Ce1 Hf3 O8(1-12) slab [P-1]
functional: DFT (r2SCAN)
surface energy per unit area: 1.15 J/m²

Cs2InAsTe [Ima2], (031) surface
functional: r2SCAN+rVV10
surface energy per unit area: 0.24 J/m²

Rb4Bi3SbF16 [P1], (010) surface
functional: DFT (PBEsol)
surface energy per unit area: 0.29 J/m²

P4 Sn2 Te1 Zn3(001) slab [I-4m2]
functional: r2SCAN+rVV10
surface energy per unit area: 0.77 J/m²

potassium iron disulfide(100) slab [C2/m]
functional: DFT (r2SCAN)
surface energy per unit area: 0.21 J/m²

O4 Ra2 Si1(100) slab [C2/m]
functional: DFT (r2SCAN)
surface energy per unit area: 0.35 J/m²

ordered CdSb₀.₇₅As₀.₂₅(100) slab [P2₁]
functional: r2SCAN+rVV10
surface energy per unit area: 0.51 J/m²

B2 In1 La1 O6(01-12) slab [R-3]
functional: DFT (r2SCAN)
surface energy per unit area: 0.90 J/m²

As2 H1 La2 P3 Si2(101) slab [P2₁]
functional: DFT (PBEsol)
surface energy per unit area: 0.70 J/m²

Cl2 Mg1 P2 Si2(11-20) slab [R3m]
functional: r2SCAN+rVV10
surface energy per unit area: 1.10 J/m²

Cd1 Cu2 Ge1 S2 Te2(100) slab [C2]
functional: DFT (r2SCAN)
remark: may be polar
surface energy per unit area: 0.77 J/m²

Al2 Cu13 S16 Sn1(110) slab [I-42m]
functional: DFT (r2SCAN)
surface energy per unit area: 0.57 J/m²

N4 Si1 Zr2(210) slab [Fd-3m]
functional: DFT (r2SCAN)
surface energy per unit area: 1.21 J/m²

Ru1 Te1 Ti1(331) slab [F-43m]
functional: r2SCAN+rVV10
remark: may be polar
surface energy per unit area: 1.84 J/m²

As1 Co3 Ni4 Si13(41-50) slab [R3], no spin
functional: DFT (r2SCAN)
surface energy per unit area: 1.49 J/m²

titanium(01-15) slab [R-3m]
functional: r2SCAN+D4
surface energy per unit area: 2.15 J/m²
experimental value: Ti (phase not stated): mean surface energy 1.7 J/m² (high temperature, printed temperature unit doubtful)

Ag2ZnSnTeS3 [Cm], (010) surface
functional: r2SCAN+rVV10
surface energy per unit area: 0.55 J/m²

Al2 Co1 O18 Sr6 Ta3(001) slab [Immm], no spin
functional: r2SCAN+rVV10
surface energy per unit area: 1.65 J/m²

ordered Ge₀.₂Si₀.₈C(120) slab [I-4]
functional: DFT (r2SCAN)
surface energy per unit area: 3.11 J/m²

Mg1 N2 Ti1(010) slab [Pnma]
functional: DFT (r2SCAN)
surface energy per unit area: 0.99 J/m²

As4 Ge1 Mn3(001) slab [I-42m]
functional: DFT (r2SCAN)
surface energy per unit area: 0.72 J/m²

Au1 Li1 Sc1(010) slab [Cmcm]
functional: r2SCAN+rVV10
surface energy per unit area: 1.13 J/m²

(NH4)2K10NaZn6RhF28 [P1], (001) surface
functional: r2SCAN+rVV10
surface energy per unit area: 0.32 J/m²

Cr1 Nd1 O1 Se2(20-1) slab [C2/m]
functional: DFT (r2SCAN)
remark: perhaps lowered by a distortion
surface energy per unit area: 1.21 J/m²

ordered KTa₀.₂₅Nb₀.₇₅O₂F₂(010) slab [P2/c]
functional: DFT (r2SCAN)
surface energy per unit area: 0.41 J/m²

K1 O6 Sb2 Ta1(120) slab [Pmm2]
functional: DFT (r2SCAN)
surface energy per unit area: 0.73 J/m²

LiCu3 [Pm-3m], (221) surface
functional: DFT (r2SCAN)
surface energy per unit area: 1.38 J/m²

Bi1 Fe1 O6 Pb1 Ti1(0001) slab [R3]
functional: r2SCAN+U
remark: may be polar
surface energy per unit area: 0.91 J/m²

F24 Ge4 Hg9 Sc2(0001) slab [P-3]
functional: r2SCAN+D4
surface energy per unit area: 0.27 J/m²

Na2InAlGe4 [Cc], (001) surface
functional: r2SCAN+rVV10
remark: may be polar
surface energy per unit area: 0.82 J/m²

Ag1 F3 Pb1(010) slab [Pnma]
functional: r2SCAN+rVV10
surface energy per unit area: 0.25 J/m²

iron orthoniobate(100) slab [Pbcn]
functional: r2SCAN+U
surface energy per unit area: 0.72 J/m²